DFT results

Task: estimate the RPBE on rescaled r2SCAN geometries result for a pair of substitutional manganese (replacing aluminum) and interstitial hydrogen atoms in Al in Fm-3m, no. 225 (separated by 3.35 Å, 2 host atoms adjacent to both, 4 Al around H, 108-site supercell) (remark: not checked against measurements; takes r2SCAN's k-mesh correction, which is too large for this functional).
Answer: binding energy (positive for attraction) 0.024 eV

Task: estimate the DFT (LDA) result for rutile TiO2 with 1 Al for Ti and 1 interstitial H in 8 formula units (lowest arrangement found, (110) film at 0% biaxial strain, space group P1, the ideal rutile cell's axes a ≤ b) (remark: the same calculation in r2SCAN+rVV10 missed its lab check; the cell is polar, so this may be a frozen ferroelectric's response; r2SCAN+rVV10 missed a lab check of how strain shifts anatase's soft mode; undoped rutile TiO2 comes out much too soft).
Answer: soft-mode frequency along the a axis 48 cm-1, soft-mode frequency (E ∥ b) 48 cm-1, soft-mode wavenumber along c 110 cm-1, fractional soft-mode contribution to ε_ion along a 0.32, relative contribution of the soft mode to the lattice dielectric constant along b 0.35 and relative weight of the soft mode in the phonon part of the permittivity (E ∥ c) 0.20

Q: What does B2GP-PLYP-D3(BJ)//ωB97X-D3(BJ) give for gaseous MnI(CO) (name: carbonyliodomanganese) (remark: not checked against measurements; spin-contaminated; not a one-electron transition, so may not be a spectrum's first strong band; probably a little low, as the bonds to iodine come out too short)?
A: The vertical electron affinity (VEA) is 1.08 eV.

Q: What does DFT (r2SCAN) give for a Ti atom (bonded to 1 H at 1.74 Å and 5 N at 2.14 to 2.20 Å; bonded to the added H; 2.3 Å into the electrode from the electrode's outer plane that the polarization points towards) at interstitial H (2.6 Å into the electrode from the electrode's outer plane that the polarization points towards) in a stack of orthorhombic Hf0.5Zr0.5O2 between TiN(111) electrodes with 5.6 more O per nm² (remark: one small model of the interface; the oxide has a head-to-head domain wall)?
A: The ground-state Bader charge of Ti is 1.74 e.

Q: What does LAK on r2SCAN geometries give for an O atom (bonded to 3 In and 1 Ga; 2.71 Å from the defect) at an O vacancy holding two H (charge +2; as one H on metal and a hydroxyl; the missing O was bonded to 1 In and 2 Ga; nearest metals Ga at 1.7 Å, Ga at 2.2 Å, In at 2.4 Å, In at 3.2 Å and Ga at 3.4 Å) in amorphous In-Ga oxide (In:Ga = 3:1) (remark: such values missed their lab check; a learned potential made the glass; includes a lasting rearrangement of the glass)?
A: The electric quadrupole coupling constant C_Q of the O-17 nucleus is 1.99 MHz.

Task: estimate the transition-state theory on rev-vdW-DF2//r2SCAN+rVV10 result for the reaction MoCl5 → MoCl4* + Cl* at a full inhibitor layer of bis(dimethylamino)dimethylsilane (bound by SiMe2(NMe2)2 + 2 H* → SiC4H13N* + C2H7N; 2.0 per nm²), less one molecule per cell, on a-WO3 surface (4.1 OH nm⁻²) representing the native oxide of tungsten (at a gas pressure of 10 Pa, in a 1.46 nm² simulation cell) (remark: not checked against measurements; an unconfirmed saddle; one patch of a glass that a learned potential made; the product can fall back, so it assumes a further step that takes 1 s; with estimated vibrations).
Answer: log10(net TOF / s⁻¹) at 250 °C, without competing reactions -4.8, log10(net TOF / s⁻¹) at 400 °C, without competing reactions -5.7 and log10(net TOF / s⁻¹) at 550 °C, without competing reactions -7.1

Task: estimate the transition-state theory on optB88-vdW//r2SCAN+rVV10 (no better than guessing on published processes) result for the initial uptake of tetrakis(dimethylamido)molybdenum after the inhibitor acetic acid (100 Pa; a full layer wherever it stays) on Mo(110) (clean) vs. a-SiO2 (4.1 OH nm⁻²) (precursor gas at 10 Pa) (remark: r2SCAN+rVV10 missed its lab check on sticking probabilities; first steps on ideal surfaces, not a film's selectivity; one patch of a glass that a learned potential made; the limits are for a further step that takes 1 s or no time; the slab has a lower form; this approach missed its lab check on selectivity; uptake on SiO2 is rough).
Answer: lower bound on log10(r_uptake on Mo(110) / r_uptake on SiO2) at 150 °C -1.8 and upper bound of log_10(r_Mo(110)/r_SiO2), r = uptake rate, at 150 °C 10.3

Q: What does r2SCAN-D4//PBE0-D3(BJ) give for the gas-phase reaction [ZnHMe]2 → 2 ZnHMe (remark: not checked against measurements)?
A: The reaction enthalpy for dissociation at 298 K is 44.5 kJ/mol.

Task: estimate the r2SCAN+rVV10 result for the reaction Rh(HCOO)3* → Rh(HCOO)3(g) at the added Rh atom (originally bonded to 3 Rh) on Rh(111) + adatom (cell area 1.55 nm²) (remark: not checked against measurements; a state may be metastable; r2SCAN+rVV10's magnetism here may be an artefact).
Answer: E_des of the etch product 3.85 eV

Q: What does r2SCAN+rVV10 give for the removal of one surface atom as AgI(g) on Ag(111) surface carrying 6.9 adsorbed iodine atoms per nm², with no termination before adsorption (cell area 0.86 nm²) (remark: not checked against measurements; a rebuilt layer, which a real surface needn't reach; an upper bound)?
A: The energy cost of removal at the easiest site found, with any ligands abstracted from the surface is 2.32 eV.

Task: estimate the DFT (r2SCAN) result for Si-doped polar orthorhombic (Pca2_1) ZrO2 with Si on 6.25% of cation sites, the dopants filling adjacent cation planes normal to the polar phase's c axis in turn (zero stress, Zr30Si2O64 supercell, homogeneous polarization switching via the tetragonal phase) (remark: not checked against measurements).
Answer: ferroelectric switching barrier 2.5 meV per formula unit, E_reversed − E_initial (dopants fixed in place) -20.3 meV per formula unit and spontaneous polarization Ps (half the switched charge along c) 42.5 μC cm⁻²

Task: estimate the optB88-vdW//rev-vdW-DF2 result for SiH3SiH2SiH2* → SiH3SiH2* + SiH2* on Si-terminated NiSi2(111) (remark: not checked against measurements).
Answer: energy change of the surface reaction, each species adsorbed on its own -0.16 eV

Task: estimate the transition-state theory on ωB97M-V//r2SCAN+rVV10 result for the reaction O-SiH2I* + O3 → O-SiHI(OOOH)* (oxidant's insertion; following O-H* + SiH2I2 → O-SiH2I* + HI; the grafted Si is bonded to one O of the surface) on hydroxylated α-cristobalite SiO2(101) with 4.9 single silanols per nm² (surface supercell of 1.63 nm²) (remark: not checked against measurements; one determinant describes ozone poorly).
Answer: log rate (base 10, s⁻¹ per free site) with the gas at 1 Torr as the initial state, at 100 °C -2.3, log rate (base 10, s⁻¹ per free site) with the gas at 1 Torr as the initial state, at 200 °C -1.4, log rate (base 10, s⁻¹ per free site) with the gas at 1 Torr as the initial state, at 300 °C -0.7 and log rate (base 10, s⁻¹ per free site) with the gas at 1 Torr as the initial state, at 400 °C -0.2

Task: estimate the DFT (r2SCAN) result for zinc in an interstitial position in tetragonal PbTiO3.
Answer: Bader charge on Zn for defect charge state q = +2 1.19 e

Task: estimate the PBEsol on rescaled r2SCAN geometries result for a pair of substitutional titanium (replacing copper) and interstitial hydrogen atoms in Cu in Fm-3m, no. 225 (separated by 3.15 Å, 3 host atoms adjacent to both, 6 Cu around H, 108-site supercell) (remark: not checked against measurements).
Answer: binding energy (positive for attraction) -0.098 eV

Task: estimate the HSE06 ΔSCF on r2SCAN geometries result for an O atom (of a hydroxyl; neighbours Ga at 1.88 Å (which has 4 O), Ga at 2.06 Å (6 O), In at 2.57 Å (6 O); H at 1.015 Å; 1.01 Å from the defect) at interstitial H (charge -1; as a hydroxyl; nearest metals Ga at 2.4 Å, Ga at 2.5 Å, Ga at 2.7 Å, In at 2.8 Å and Ga at 2.9 Å) in a-InGaZnO4 (remark: a learned potential made the glass; it may ionize in a larger cell; metals trap two of the electrons, and in HSE06 such forms are almost never as stable as charge +1; without the cell's charged background, about 0.2 eV higher per unit of positive charge).
Answer: EB(O 1s) − ⟨EB(O 1s, defect-free film)⟩ 1.31 eV